DFT results

* amorphous InGaZnO_x (In/Ga/Zn molar ratio 1/4/1), O atom (neighbours Ga at 1.97 Å (which has 6 O), Ga at 2.00 Å (5 O), In at 2.11 Å (6 O), In at 2.30 Å (5 O); 3.09 Å from the defect) at an O vacancy (charge +1; the missing O was bonded to 1 In, 2 Ga and 1 Zn; nearest metals In at 2.1 Å, Ga at 2.4 Å, Zn at 2.6 Å, Ga at 2.8 Å and Zn at 3.2 Å): LAK on r2SCAN geometries (remark: not checked against measurements; a learned potential made the glass; this form is never the stable one in HSE06) ¹⁷O isotropic hyperfine coupling constant -41.5 MHz, ¹⁷O hyperfine tensor eigenvalue closest to zero -34.3 MHz, intermediate-magnitude principal value of the ¹⁷O hyperfine tensor -34.4 MHz, oxygen-17 principal hyperfine parameter A of largest magnitude -56.0 MHz
* layered hexagonal (held flat) Ga0.75Sc0.25N with La on 2.08% of the cation sites, stress-free, one quasi-random Ga35Sc12LaN48 cell: PBEsol (remark: not checked against measurements) a-axis length 3.439 Å, c-axis lattice parameter 4.585 Å
* sublimation Al6(C3H7N)6H6(s) → Al6(C3H7N)6H6(g) (C3H7N has SMILES CC(C)[N-2]), molecular solid crystallizing in P-1, primitive cell containing 4 formula units: PBE0-D4//rev-vdW-DF2 (remark: the same calculation in rev-vdW-DF2 missed its lab check on differences between like compounds) static-lattice sublimation energy 126.2 kJ mol⁻¹, ΔH_sub(298 K) estimated as ΔE_static − 2RT 121.3 kJ mol⁻¹, static sublimation energy (D4 dispersion term only) 147.8 kJ mol⁻¹
* isolated neutral Mn–Rb atom pair, lowest state found, referenced to the free atoms: scalar-relativistic MP2 (remark: not checked against measurements) pair potential V(r) at r = 3.5 Å 0.006 eV
* indium gallium zinc oxide [P2/m], Vac(O)-Vac(O), no cation disorder, O site with first shell of 3 In + 1 Zn at mean distance 2.12 Å and O site with first shell of 3 In + 1 Zn at mean distance 2.12 Å, net spin moment 1 μB in charge state +1 and 0 μB in charge state 0, charge state 0 being a metastable configuration: HSE06 (remark: one charge is never the lowest (negative U); from an extrapolated curve; such values missed their lab check) lattice relaxation energy in charge state 0, starting from the relaxed structure of charge state +1 0.85 eV, HR factor, q = 0, starting at the q = +1 geometry 46
* zirconium [P63/mmc], Cu substituting for Zr at the I2 intrinsic stacking fault on (0001): RPBE on r2SCAN geometries (remark: not checked against measurements) E_seg at the site nearest the fault plane, negative for binding -0.008 eV, ΔE_seg (most favorable site near the fault, negative = segregation favored) -0.110 eV
* zinc-blende carborundum, Cl(i), charge +1, defect conc. 1E20 cm-3, w/o free-carrier scattering: r2SCAN + T-matrix and Boltzmann transport (remark: this method missed its lab check on dopants that give free carriers; the defect's scattering is probably a little low) avg. phonon-defect scattering rate (ΔIFC only, f = 2 THz) 0.085 ns⁻¹, avg. phonon-defect scattering rate (ΔIFC only, f = 3 THz) 0.50 ns⁻¹, avg. phonon-defect scattering rate (ΔIFC only, f = 4 THz) 2.0 ns⁻¹, avg. phonon-defect scattering rate (ΔIFC only, f = 6 THz) 19 ns⁻¹, avg. phonon-defect scattering rate (ΔIFC only, f = 8 THz) 110 ns⁻¹, avg. phonon-defect scattering rate (ΔIFC only, f = 12 THz) 83 ns⁻¹
* pristine p(2×2)-reconstructed Si(100) with buckled dimers, surface Si atom (bonded to 3 Si, and to Cl of the adsorbate; 0.3 Å below the adsorbate-free surface's top heavy atom) beside reacted BCl3 (split into BCl2 (on Si) and Cl (on Si)), surface coverage 0.85 nm⁻²: PBEsol ΔSCF on r2SCAN+rVV10 geometries (remark: its lab check passed, but had no case like this; other products may be lower) Si 2p3/2 BE (vs. E_vac of the adsorbate-free surface, one-point calibration to experiment) 105.12 eV, Si 2p3/2 binding energy shift relative to the substrate peak 0.78 eV